Simulation summary

Sr$_{2}$CuIO$_{6}$ in I4/m; r²SCAN; Im ε$_{inter}$ at ħω = 3 eV 0.69; Im ε$_{inter}$ at ħω = 5 eV 2.1
TlAg$_{3}$HfTe$_{4}$ in P$\bar{4}$3m; HSE; calculated E$_{g}$ (direct) 2.74 eV; calculated band gap with SOC 2.06 eV; calculated smallest same-k valence-to-conduction gap with SOC 2.54 eV
Y$_{2}$PdCu$_{3}$ in Pmm2; r²SCAN; Y 4d partial density of states at the Fermi level per eV per Y atom 0.96; Pd 4d partial density of states at the Fermi level per eV per Pd atom 0.14; Cu 3d partial density of states at the Fermi level per eV per Cu atom 0.082
AgAsTeO$_{6}$ in P$\bar{3}$1c; r²SCAN; Bader volume averaged over Ag sites 19.0 Å^3; Bader volume averaged over As sites 6.1 Å^3; Bader volume averaged over Te sites 8.9 Å^3; Bader volume averaged over O sites 13.7 Å^3
Ba$_{2}$AuGa$_{3}$Ge$_{4}$ in P$\bar{4}$m2; r²SCAN; enthalpy of formation -0.45 eV per atom
SrCdAsH in P63mc; r²SCAN; conduction-band effective mass parallel to the ab plane 0.14 m_e; electron effective mass along c 0.49 m_e
PoSe in P1; r²SCAN+rVV10; 6p orbital population per Po atom (occupied states) 3.7; band center ε_6p − E$_{VBM}$ of occupied Po states -3.04 eV; 4p orbital population per Se atom (occupied states) 4.3; band center ε_4p − E$_{VBM}$ of occupied Se states -3.21 eV
CeEuTe$_{4}$ in P4mm; HSE; calculated bandgap 0.00 eV